Simulation summary

## Ti5Si3 (P63/mcm), Ge migration by the vacancy mechanism, starting from Ge on Ti's site and a vacancy of Ti, whose lowest pair has Ge moved to Si's site
RPBE on r2SCAN geometries results
remark: not checked against measurements; the host rearranges differently round the pair and the lone vacancy
Eb(solute–vacancy), with Eb > 0 for attraction: 0.25 eV

## 2H-AlN, Ca_Al–Zn_Al pair, charge 0, spin 1, about C1 symmetry, nucleus: Zn with 4 N at 1.98 to 2.04 Å, part of the defect, 3.96 Å from the atom with the most spin
DD-PBE0 on HSE06 geometries results
remark: the isotropic part lacks core polarization
a_iso(⁶⁷Zn): -14.1 MHz
axial component (A∥ − A_iso)/2 of the ⁶⁷Zn hyperfine tensor: 2.04 MHz

## N_O near the a-Al2O3/a-InGaZnO4 interface, 0.4 Å from interface 2 in a-Al2O3, coordinated by 2 Al and 2 In
HSE results
remark: one site in one model; includes a wider rearrangement of the stack; not converged with the cell's size; an unsure charge correction; this method missed its lab check
effective U for charge state +4: 1.01 eV
effective U for charge state +3: -0.67 eV

## Mg-substituted GaP (F-43m, 3.12% Mg occupancy on the Ga site, 7.7×10²⁰ cm⁻³), periodic charge-neutral doping, pristine r2SCAN lattice constants, SOC not included
HSE06 on r2SCAN geometries results
remark: this method missed its lab check
calculated energy gap change of the dopant-free host with an equal number of holes in a homogeneous neutralizing background: 0.001 eV
optical mass m_opt with the acceptors replaced by host atoms and jellium at the same hole count: 0.449 mₑ
unscreened plasma energy Ep of the host crystal with the same hole density compensated by jellium instead of dopant ions: 1.54 eV

## a-InGaZnO4 cooled at a rate of 3 × 10¹² K/s, O atom (of those within 4 Å) whose 1s level changes most at an O vacancy (charge 0)
r2SCAN with half a core hole results
remark: such values missed their lab check; a learned potential made the glass; some sites may ionize in a larger cell; some sites include a lasting rearrangement of the glass
mean shift of the O K-edge absorption onset for the 5 sites coordinated by 1 In and 2 Ga, relative to the same atom in the defect-free structure: -0.45 eV
site-matched ΔE0 of the O K edge onset relative to the pristine host, averaged over 6 sites bonded to 1 In, 1 Ga and 1 Zn: -0.61 eV
site-averaged oxygen K-edge X-ray absorption centroid shift (31 sites, each referenced to the same atom without the defect): -0.13 eV
lowest value over 31 sites of the oxygen K-edge X-ray absorption centroid shift, referenced to the same atom without the defect: -0.64 eV
O K-edge absorption centroid shift relative to the same atom without the defect, maximum over 31 sites: 0.33 eV

## solid Lu(iPr-guan)3, hypothetical P-1 molecular crystal with 2 formula units in the primitive cell, packing taken from the Er analog
rev-vdW-DF2 results
ρ: 1.361 g/cc
lowest optical phonon frequency at Γ: 27 1/cm

## amorphous In-Zn oxide (In:Zn = 1:5), Zn atom (bonded to 4 O; 2.79 Å from the defect) at interstitial H (charge -1; as H on metal; nearest metals In at 1.8 Å, Zn at 1.8 Å, Zn at 2.8 Å, Zn at 2.9 Å and Zn at 3.0 Å)
LAK on r2SCAN geometries results
remark: such values missed their lab check; a learned potential made the glass; usually not the lowest form at this charge
⁶⁷Zn quadrupolar coupling constant C_Q: 22.3 MHz

## hydroxylated α-Al2O3(0001), with 15.3 bridging OH per nm², band of the Ru-C stretch of C bonded to three C and Ru (mixed with the antisymmetric Ru-C stretch of CH bonded to two C and Ru; one mode per cell) at the reacting site after the step O-H* + Ru(EtCp)2 → O-Ru(EtCp)* + EtCpH, 1.4 nm² cell
GGA-PBEsol results
remark: the product may have lower forms
average length of the stretching bonds: 2.101 Å

## lone magnesium adatom on a hexagonal BN monolayer
GGA-PBEsol results
remark: the same calculation in r2SCAN+rVV10 missed its lab check on barriers; a barrier under about 0.01 eV isn't resolved
adatom migration barrier for hopping in the most favorable direction: 0.000 eV

## C (Fd-3m), Pt interstitial migration, path: the lowest for long-range travel, charge 0
r²SCAN results
migration barrier: 4.73 eV

## α-cristobalite SiO2(101) with 4.9 single silanols per nm², C atom (in C10H10O3Sc; bonded to H, 2 C and Sc; C-C 1.47 to 1.52 Å, C-Sc 2.31 Å) of the adsorbed product of the step O-Sc(C5H5)2* + O3 → O-Sc(C5H5)(C5H5O3)* (earlier: ScCp3 binds at O-H and loses Cp as CpH), coverage 0.61 per nm²
PBEsol ΔSCF on r2SCAN+rVV10 geometries results
remark: its lab check passed, but had no case like this; the product may have lower forms
C 1s binding energy (referenced to the vacuum level of the adsorbate-free surface, calibrated to one measured line): 289.11 eV

## monoclinic O2Zr (P21/c), F_O–Ti_Zr pair, charge 0, spin 1/2, on the O site with 3 Zr at a mean 2.09 Å, about C1 symmetry, nucleus: Zr with 7 O at 2.07 to 2.26 Å, 3.41 Å from the atom with the most spin
HSE results
remark: hardly checked against measurements for such a metal; the isotropic part is numerically unsure by about 3 MHz; the isotropic part lacks core polarization
A(⁹¹Zr) principal value (smallest in magnitude): -3.40 MHz
⁹¹Zr principal hyperfine coupling constant of intermediate magnitude: -3.91 MHz
⁹¹Zr principal hyperfine coupling constant of largest magnitude: -4.24 MHz

## bixbyite In2O3 (Ia-3), Ge_In–Mg_In pair, lowest-energy structure taken separately for each charge
HSE results
remark: not checked against measurements
relaxation volume of the defect with charge 0: -14.9 Å3
minimum dE_f/dε over defect orientations for biaxial tensile strain in the (001) plane, charge state 0: 155 meV/%
maximum dE_f/dε over defect orientations for biaxial tensile strain in the (001) plane, charge state 0: 167 meV/%
dE_f/dε for uniaxial stress ∥ [110] (ε > 0 in tension, q = 0, min. over orientations): 32 meV/%
maximum ∂E_form/∂ε over orientations, uniaxial tension along [110] with lateral relaxation, charge state 0: 81 meV/%

## Si0.5Ge0.5(100) in which every dimer has its Si capped by OH and its Ge by H, on alternate sides of the row, etch step (*GeH)(*Si)2Si(OH) + HBr(g) → (*GeH)(*Si)SiBr(OH) + *SiH (HBr breaking the Si-Si back bond), before the step the site Si has bonds of 1.66 (to O), 2.35 and 2.37 (to Si) and 2.47 Å (to Ge), 1.22 nm² slab cell
RPBE//r2SCAN+rVV10 results
remark: r2SCAN+rVV10 missed its lab check on barriers; a lower path may exist; one random arrangement of the alloy; other bonds change too
E(TS) − E(adsorbed state): 1.53 eV
TS energy relative to separated reactants: 1.45 eV
Ea,rev: 1.40 eV

## reaction Rh(C2H4)2(Cp)* → Rh(cyclo[CCHCHCHCH])(C2H4)2* + H* on Rh(211) precovered with 7.9 NH per nm², simulation cell of 1.78 nm² in the surface plane
optB88-vdW//rev-vdW-DF2 results
remark: the same calculation in rev-vdW-DF2 missed its lab check on clean surfaces' barriers; the clean surface was searched harder than the layer; it binds differently on the clean surface; the clean surface's value is doubtful
ΔΔE_TS (covered − clean, each vs. gas phase): 2.35 eV

## tetragonal MoSi2(110) surface (Mo/Si-terminated) containing one Zn-on-Mo point defect 4.6 Å deep
rev-vdW-DF2 results
remark: this method missed its lab check on pure metals
substitutional energy of Zn at the Mo site (μ_Zn and μ_Mo from the pure solids): 3.62 eV

## elementary step TaCl5(ads) + H(ads) → TaCl4(ads) + HCl(ads) on Si-terminated TaSi2(10-12) at a precoverage of 13.8 H nm⁻², simulation cell of 1.53 nm² in the surface plane
harmonic transition-state theory on RPBE//rev-vdW-DF2 results
remark: the surface itself rearranges; the layer rearranges into a higher form than its reference, and a lower one may exist; the barrier may be too low, as DFT didn't follow the whole path; DFT didn't follow the whole path; may be too fast, as any rise to the separated fragments isn't counted
log10 of the forward rate constant in s⁻¹ at 200 °C, per site at unit coverages: -9.0
log10 of the forward rate constant in s⁻¹ at 300 °C, per site at unit coverages: -5.1
log10 of the forward rate constant in s⁻¹ at 400 °C, per site at unit coverages: -2.3

## amorphous InZnO_x (In/Zn = 1/3), O atom (bonded to 1 In and 2 Zn; 2.76 Å from the defect) at interstitial H (charge +1; as a hydroxyl; nearest metals Zn at 2.3 Å, Zn at 2.5 Å, In at 2.8 Å, In at 2.8 Å and In at 3.0 Å)
LAK on r2SCAN geometries results
remark: such values missed their lab check; a learned potential made the glass; includes a lasting rearrangement of the glass
electric quadrupole coupling constant C_Q of the O-17 nucleus: 4.05 MHz

## GeSe2 with an amorphous structure, reaction Ge-Se + H2 → Ge-H + H-Se of one molecule with one Ge-Se bond, one bond chosen for product stability, 2.4 Å long, coordination 4 Se at the attacked Ge and 2 Ge at the leaving Se, angle at that Se 79°
r2SCAN+rVV10 results
remark: a learned potential made the glass
change in zero-point energy on forming the prereaction complex from the gas-phase molecule and the empty glass: 0.11 eV
ZPE correction to the TS energy (relative to the gas-phase molecule and the empty glass): 0.08 eV
zero-point vibrational energy correction to the reaction energy (isolated molecule and bare glass as reactants): 0.13 eV

## In on Si's site near the interface of amorphous SiO2 on amorphous InGaZnO4, 2.1 Å into the amorphous SiO2 from interface 1, at a site bonded to 4 O
HISS results
remark: one site in one model; a metastable level in HSE06; includes a wider rearrangement of the stack; the same calculation in HSE06 missed its lab check
defect level (0/-1) above EV of a-InGaZnO4: 1.83 eV

## reaction Cu(P(CH3)3)(acac)* → Cu(P(CH3)3)* + acac* on Al/Cu-terminated η2-CuAl(001) (axes b < c < a), acac: acetylacetonate
optB88-vdW//rev-vdW-DF2 results
remark: this method puts whole depositions too far uphill
reaction energy with each species adsorbed separately: -0.61 eV

## F-modified m-HfO2(001) with 7.6 nm⁻² bridge-bonded F, after 2:1 F-for-O substitution of 5.7 O nm⁻², removal of one surface atom as HfF4(g), lateral cell area of 1.05 nm²
HSE06//r2SCAN+rVV10 results
remark: not checked against measurements; an upper bound; the starting surface has a lower form
energy cost of removal at the easiest site found, with any ligands abstracted from the surface: 2.14 eV

## In-Ga-Zn oxide (amorphous, 1:4:1 metal atomic ratio), hydroxyl's O at an O vacancy holding two H (charge +2)
r2SCAN ΔSCF results
remark: a learned potential made the glass; without the cell's charged background, about 0.2 eV higher per unit of positive charge; some sites aren't minima in HSE06; some sites include a lasting rearrangement of the glass
O 1s BE shift vs. the defect-free film's O mean (average of 9 sites): 1.41 eV
O 1s core-level binding energy shift relative to the O average in the defect-free film (minimum over 9 sites): 0.89 eV
O 1s chemical shift with respect to the average O 1s binding energy in the defect-free film, highest of 9 sites: 1.83 eV

## zinc-blende InP (F-43m), interstitial Na, charge +1, no free-carrier scattering, 1e20 defects/cm³
r2SCAN + T-matrix and Boltzmann transport results
remark: this method missed its lab check on dopants that give free carriers; the defect's scattering is probably a little low
⟨τph-def⁻¹⟩ at 0.5 THz: 0.020 ns⁻¹
⟨τph-def⁻¹⟩ at 1 THz: 0.61 ns⁻¹
⟨τph-def⁻¹⟩ at 1.5 THz: 7.6 ns⁻¹
⟨τph-def⁻¹⟩ at 2 THz: 46 ns⁻¹
⟨τph-def⁻¹⟩ at 3 THz: 98 ns⁻¹

## gas-phase oxidative addition MoHCp(CO)2 + CH3OH → MoH2(CH3O)Cp(CO)2
ωB97X-D3(BJ) results
atomic charge of Mo in the first reactant from Hirshfeld population analysis: 0.36 e
second reactant's reacting O–H bond length: 0.96 Å
Mayer's bond order for the reacting oxygen-hydrogen bond in the second-listed reactant: 0.98
Hirshfeld atomic charge q(O) in the second reactant: -0.26 e

## beta-Ga2O3, Rh_Ga, Ga site type: 6 × O at mean 2.00 Å, spin polarization 1 μB at q = +1 and 0 μB at q = 0
r²SCAN results
remark: such values missed their lab check
Franck–Condon relaxation energy in charge state +1 after a vertical transition from charge state 0: 0.66 eV
Huang–Rhys S of the final charge state +1 after a vertical transition at the geometry of charge state 0: 11
1D effective phonon energy ħΩ, charge +1, +1/0 CCD: 49 meV
Franck–Condon relaxation energy in charge state 0 after a vertical transition from charge state +1: 0.69 eV
Huang–Rhys S of the final charge state 0 after a vertical transition at the geometry of charge state +1: 12
1D effective phonon energy ħΩ, charge 0, +1/0 CCD: 50 meV

## wurtzite-type GaN substituted with calcium on 18.8% of the cation sites and compensating nitrogen vacancies on 6.25% of the nitrogen sites, cell and ions relaxed to zero stress, single Ga39Ca9N45 SQS cell
HSE results
remark: the same calculation in r2SCAN+rVV10 missed its lab check
high-frequency dielectric constant perpendicular to the c axis: 5.38
ε∞ parallel to c: 5.43

## CSi (F-43m), Mg_Si at the C core of the 30° Shockley partial dislocation, Burgers vector 1/6⟨112⟩, line along ⟨110⟩, glide plane (111), core structure: glide set, with its core atoms paired along the line, one defect per 12.3 Å of line
r²SCAN results
Mg nearest-neighbour distance at the dislocation core (q = -1): 2.08 Å
net atomic charge of Mg at the dislocation core from Löwdin population analysis, charge state -1: 1.55 e
m_Hirshfeld(Mg) at the dislocation core, q = -1: 0.05 Bohr magnetons
distance of the lowest-energy site from the dislocation core centre, charge state -1: 1.7 Å
excess Voronoi volume, in the undecorated dislocation core, of the lowest-energy site for defect charge -1: 10.6 %

## SiBr4 + In(CH3)3 → SiBr3CH3 + In(CH3)2Br (gas-phase ligand exchange)
ωB97M-V//ωB97X-D3(BJ) results
Eckart transmission coefficient for the highest-energy transition state at 100 °C: 1
Eckart transmission coefficient for the highest-energy transition state at 200 °C: 1
Eckart transmission coefficient for the highest-energy transition state at 300 °C: 1
Eckart transmission coefficient for the highest-energy transition state at 400 °C: 1

## CuCl(110), ligand transfer Cl* + Si(CH3)3(NMe2) → NMe2* + SiCl(CH3)3, which hands NMe2 to a top Cu atom (originally bonded to 3 Cl), 1.60 nm² cell
r2SCAN+rVV10 results
remark: this method missed its lab check on barriers; other bonds change too; the product has a lower form; the whole slab distorted, so it may not be the real surface
highest overall barrier between any state and a later state, with the desorption step counted: 2.28 eV

## rutile (O2Ti), Pt_Ti, charge -1, spin 1/2, about D2h symmetry, nucleus: Pt with 6 O at 2.02 to 2.08 Å, part of the defect and with the most spin
PBEsol on HSE06 geometries results
atomic spin population (Voronoi partitioning): 0.311 electrons

## clean Ni(111), reaction H2O → OH* + H* (dissociative adsorption), 0.83 nm² slab cell
r2SCAN+rVV10 results
d(H–O) at the TS (bond cleaved): 1.52 Å
lower bound on the TS imaginary frequency: 917 1/cm